First-principles data

According to ωB97M-V/SMD//B3LYP-D4, transition state 2 of the SiF₃-GeH₃ + HF₂⁻ reaction in aqueous solution (Si–Ge scission, cluster model of SiGe) (3 further explicit waters, etchant at 1 mol/L, associative path; at this point: Si-F forms and H transfer) has a Wiberg bond index (WBI) for the Si-Ge bond to the departing group of 0.85, a q_IAO(central Si) of 1.72 e, a net atomic charge of the leaving Ge from IAO population analysis of 0.09 e and a Wiberg bond order of the Si–F bond being formed of 0.15.

At the r2SCAN+rVV10 level, the reaction [C2H4S2]H* + MoO2Cl2 → [C2H4S2]MoO2Cl* + HCl at a full inhibitor layer of 1,2-ethanedithiol (bound by ethanedithiol + NH2* → C2H5S2* + NH3; 3.4 per nm²) on amorphous Si₃N₄ with 4.3 NH₂ and 4.3 NH per 100 Å² of surface (slab cell with a surface area of 1.16 nm²) (remark: not checked against measurements; its edge-sharing tetrahedra may be unusually reactive; one patch of a glass that a learned potential made; the reference layer relaxed to a lower form; the slab has a lower form) shows an E_TS relative to the separated reactants of 0.18 eV, an activation barrier from the adsorbed state of 0.88 eV, a reaction energy to the adsorbed products, relative to the separated reactants of -0.40 eV and a reaction energy including product desorption, relative to the separated reactants of -0.06 eV.

According to ωB97M-V//PBE0-D3(BJ), the gas-phase reaction Mo(NMe2)4 + H2O → Mo(NMe2)3(OH) + HNMe2 (remark: not checked against measurements; the barrier from the reactants' complex may be much higher) has an apparent enthalpy barrier of the single step at 298 K, relative to infinitely separated reactants of 7.0 kJ mol⁻¹, a Gibbs free energy of activation at 298 K and 1 bar (one step, relative to separated reactants) of 54 kJ mol⁻¹, a Gibbs free energy of activation at 500 K and 1 bar (one step, relative to separated reactants) of 85 kJ mol⁻¹ and a Gibbs free energy of activation at 700 K and 1 bar (one step, relative to separated reactants) of 114 kJ mol⁻¹.

At the LAK on r2SCAN geometries level, an In atom (bonded to 5 O; 3.89 Å from the defect) at an O vacancy (charge 0; the missing O was bonded to 2 In, 1 Ga and 1 Zn; nearest metals Ga at 1.6 Å, In at 1.9 Å, Zn at 2.0 Å, In at 2.3 Å and In at 3.6 Å) in amorphous InGaZnO4 (cooled at 270 K/ps) (remark: such values missed their lab check, which had only other elements; a learned potential made the glass; the sign means little, as η is near 1) shows a QCC C_Q for In-115 of -170 MHz.